RPBE//r2SCAN+rVV10 predicts that the reaction O-SiI3* + NH3 → O-SiI2(NH2)* + HI (co-reactant's ligand exchange; following O-H* + SiI4 → O-SiI3* + HI; the grafted Si is bonded to one O of the surface) on (101) surface of α-cristobalite SiO$_2$ with 4.9 Q³ silanols per nm² (1.63 nm² surface cell) (remark: r2SCAN+rVV10 missed its lab check on barriers) has a barrier height ΔE‡ referenced to the adsorbed reactant state of 0.58 eV, a relative energy of the TS (separated reactants = 0) of 0.40 eV, a reverse activation barrier from an intermediate of 0.55 eV and an overall E$_a$ (max. rise from any state to a later state, incl. desorption) of 0.58 eV.
RPBE//r2SCAN+rVV10 predicts that the reaction O-H* + O-Ti(OH)3* → (O)2Ti(OH)2* + H2O (condensation; following O-H* + TiCl4 → O-TiCl3* + HCl and then O-TiCl3* + H2O → O-TiCl2(OH)* + HCl and then O-TiCl2(OH)* + H2O → O-TiCl(OH)2* + HCl and then O-TiCl(OH)2* + H2O → O-Ti(OH)3* + HCl; the grafted Ti is bonded to two O of the surface) on anatase TiO$_2$(001) with a terminal hydroxyl coverage of 4.7 OH/nm² (surface cell area 1.28 nm²) (remark: not checked against measurements) has an activation barrier of 0.46 eV and an energy barrier of the reverse surface reaction, from adsorbed products of 0.06 eV.
RPBE//r2SCAN+rVV10 predicts that the reaction Br* + H* → HBr(g) (recombinative desorption) at two neighbouring top atoms (Ge-Br and Sn-H) on otherwise H-passivated Ge(111) surface (surface cell area 1.25 nm²) (remark: r2SCAN+rVV10 missed its lab check on barriers; no saddle was found) has an activation barrier of 1.36 eV.
HSE06-D3(BJ)//r2SCAN+rVV10 gives the etch step (*Ge)3GeBr + HF(g) → (*Ge)2GeBrF + *GeH (HF breaking the Ge-Ge back bond) on Ge(111) covered by 1 ML H (one per top Ge atom) (surface unit cell of 1.25 nm²) (remark: r2SCAN+rVV10 missed its lab check on barriers) an intrinsic barrier from the adsorbed state of 2.47 eV, a transition-state energy vs. reactants at infinite separation of 2.20 eV and a reverse reaction barrier of 1.39 eV.
r2SCAN+rVV10 gives the etch step XeF2(g) → F (on 1 Si) + XeF (on 1 Si) (XeF2 breaking its Xe-F bond) on bare Si(111)-(2×2) with adatoms and rest atoms (surface unit cell of 1.54 nm²) (remark: not checked against measurements; no saddle was found) an energy barrier from the start of the reaction path of 0.00 eV.
HSE06-D3(BJ)//r2SCAN+rVV10 predicts that the etch step F2(g) → F (on a further Si and a further Ge) + F (on the site's own Ge), with the surface's Si-Ge parted (the first reaction of F2 near the Ge-Ge back bond of (*Ge)GeF3; once the site has reacted with 2 F2) on Si$_{0.5}$Ge$_{0.5}$(100)-(2×1), with one F on each dimer atom (surface unit cell of 1.22 nm²) (remark: r2SCAN+rVV10 missed its lab check on barriers; a lower path may exist; another bond may react more easily; one random arrangement of the alloy; the saddle may be that of another motion) has an intrinsic barrier from the adsorbed state of 0.07 eV, a transition-state energy vs. reactants at infinite separation of 0.03 eV, a reverse reaction barrier of 5.80 eV and a highest overall barrier between any state and a later state on the energy profile of 0.07 eV.
r2SCAN+rVV10 predicts that the ligand transfer F* + SiCl3(CH3) → Cl* + SiFCl2(CH3), which hands Cl to a top Si atom (originally bonded to 3 N and 1 F) on β-Si$_3$N$_4$(0001) at a coverage of 6.0 F nm⁻² plus 6.0 NH nm⁻² (surface unit cell of 1.50 nm²) (remark: this method missed its lab check on barriers) has an intrinsic barrier from the adsorbed state of 2.33 eV, a transition-state energy vs. reactants at infinite separation of 1.91 eV, a transition-state energy relative to the adsorbed products of 2.25 eV and an overall activation barrier including product desorption (maximum energy increase from any state to a subsequent one) of 2.33 eV.
RPBE//r2SCAN+rVV10 predicts that the reaction Mg(C5H5)2(g) → MgC5H5* + C5H5* (dissociative adsorption; MgC5H5 goes to the N atom and C5H5 to the In atom) at two top atoms that face each other across a trough (bare In and bare N) on bare InN(11$\bar{2}$0) surface (surface cell area 1.40 nm²) (remark: r2SCAN+rVV10 missed its lab check on barriers; a higher saddle may lie on the way; a lower path may exist; the saddle may be that of another motion) has a forward reaction barrier from the adsorbed state of 1.13 eV, a saddle-point energy relative to the separated reactants of 0.89 eV and a reverse activation energy from an intermediate of 0.77 eV.
r2SCAN+rVV10 gives the ligand transfer O* + Hacnac → O-H* + acnac* (acnac = 4-iminopent-2-en-2-olate), which hands acnac to a top Al atom (originally bonded to 3 O) on clean α-Al$_2$O$_3$(0001) (surface unit cell of 1.37 nm²) (remark: not checked against measurements) an intrinsic barrier from the adsorbed state of 0.42 eV, a transition-state energy vs. reactants at infinite separation of -2.13 eV and a reverse reaction barrier of 0.80 eV.